Calculated properties

| formula | system | theory | remark | result |
|---|---|---|---|---|
| bare TiN(100) | surface Ti atom (bonded to 5 N, and to 2 C of the adsorbate; 0.3 Å above the adsorbate-free surface's top heavy atom) beside intact adsorbed tricarbonyl(2,3-dimethylbutadiene)ruthenium, coverage 0.86 per nm² | r²SCAN ΔSCF on r²SCAN+rVV10 geometries | its lab check passed, but had no case like this | core-level Ti 2p3/2 binding-energy shift (relative to the substrate's own line) 0.17 eV; initial-state part of the Ti 2p3/2 shift (relative to the substrate's own line) 0.21 eV; final-state (screening) part of the Ti 2p3/2 shift (relative to the substrate's own line) -0.04 eV |
| clean (001) face of TiSi2 in the C54 structure | surface Ti atom (bonded to 8 Si, and to F of the adsorbate; level with the adsorbate-free surface's top heavy atom; one of 3 alike) beside intact adsorbed hexafluorobutadiene, adsorbate coverage of 0.64 per nm² | RPBE ΔSCF on r²SCAN+rVV10 geometries | its lab check passed, but had no case like this; the thin slab distorts; the surface is metastable, as it has a lower form; at best metastable, as a reacted form is lower | core-level Ti 2p3/2 binding-energy shift (relative to the substrate's own line) 0.51 eV |
| anatase TiO2(001) hydroxylated to 4.7 terminal OH groups/nm² | Ti atom (in C4H13N2OTi; bonded to 2 N and O, and to 2 O of the surface) of the adsorbed product of the step O-Ti(NMe2)3* + H2O → O-Ti(NMe2)2(OH)* + HNMe2 (earlier: Ti(NMe2)4 binds at O-H and loses NMe2 as HNMe2), adsorbate coverage of 0.78 per nm² | PBEsol ΔSCF on r²SCAN+rVV10 geometries | its lab check passed, but had no case like this; the real surface's full reconstruction is left out; the product may have lower forms; less sure for a transition metal in a compound | core-level Ti 2p3/2 binding-energy shift (relative to the substrate's own line) -1.58 eV |
| α-cristobalite SiO2(101) with 4.9 Q³ silanols/nm² | Ti atom (bonded to 4 O, and to O of the surface) of intact adsorbed Ti(OEt)4, adsorbate coverage of 0.61 per nm² | r²SCAN ΔSCF on r²SCAN+rVV10 geometries | not checked against measurements; less sure for a transition metal in a compound | core-level Ti 2p3/2 binding-energy shift (relative to Ti bonded to 4 O in gaseous Ti(OEt)4) 0.15 eV; initial-state part of the Ti 2p3/2 shift (relative to Ti bonded to 4 O in gaseous Ti(OEt)4) 0.81 eV; final-state (screening) part of the Ti 2p3/2 shift (relative to Ti bonded to 4 O in gaseous Ti(OEt)4) -0.66 eV |
| bare (110) face of NiAl | Ti atom (bonded to 4 N, and to 2 Ni of the surface) of intact adsorbed Ti(NMe2)4, adsorbate coverage of 1.08 per nm² | r²SCAN ΔSCF on r²SCAN+rVV10 geometries | not checked against measurements; less sure for a transition metal in a compound | core-level Ti 2p3/2 binding-energy shift (relative to Ti bonded to 4 N in gaseous Ti(NMe2)4, after adding the adsorbate-free surface's work function) -0.41 eV; initial-state part of the Ti 2p3/2 shift (relative to Ti bonded to 4 N in gaseous Ti(NMe2)4, after adding the adsorbate-free surface's work function) 2.67 eV; final-state (screening) part of the Ti 2p3/2 shift (relative to Ti bonded to 4 N in gaseous Ti(NMe2)4, after adding the adsorbate-free surface's work function) -3.08 eV |
| bare (0001)-oriented ruthenium surface | Ti atom (bonded to 4 N, and to Ru of the surface) of intact adsorbed Ti(NMe2)4, adsorbate coverage of 0.99 per nm² | RPBE ΔSCF on r²SCAN+rVV10 geometries | not checked against measurements; less sure for a transition metal in a compound | core-level Ti 2p3/2 binding-energy shift (relative to Ti bonded to 4 N in gaseous Ti(NMe2)4, after adding the adsorbate-free surface's work function) -0.60 eV |
| gaseous tetrakis(ethylmethylamido)titanium (Ti(NEtMe)4) | Ti atom (bonded to 4 N), isolated molecule | r²SCAN ΔSCF on r²SCAN+rVV10 geometries | less sure for a transition metal in a compound | core-level Ti 2p3/2 binding-energy shift (relative to Ti bonded to 4 Cl in gaseous TiCl4) -4.49 eV; initial-state part of the Ti 2p3/2 shift (relative to Ti bonded to 4 Cl in gaseous TiCl4) -3.90 eV; final-state (screening) part of the Ti 2p3/2 shift (relative to Ti bonded to 4 Cl in gaseous TiCl4) -0.59 eV |
| (0001) face of beta-Si3N4 bearing 6.0 NH2 and 6.0 NH species per square nanometre | Ti atom (in C6H18N3Ti; bonded to 3 N, and to N of the surface) of the adsorbed product of the step N-H* + Ti(NMe2)4 → N-Ti(NMe2)3* + HNMe2, adsorbate coverage of 0.67 per nm² | HSE06 ΔSCF on r²SCAN+rVV10 geometries | not checked against measurements; the product may have lower forms; less sure, as electrons probably drifted into a level that the hole pulls down; less sure for a transition metal in a compound | core-level Ti 2p3/2 binding-energy shift (relative to Ti bonded to 4 N in gaseous Ti(NMe2)4) -0.55 eV |